[DFT (r2SCAN)] ZrGeO4 (I41/a): mass per unit volume = 6.02 g/cm^3, energy above the lowest-energy combination of other phases = -15 meV/atom, cohesive energy per atom = 6.29 eV per atom
[DFT (PBEsol)] CsCl-type CaHg (Pm-3m): mass per unit volume = 7.77 g/cm^3, electronic density of states at the Fermi level N(E_F) = 0.57 per eV per atom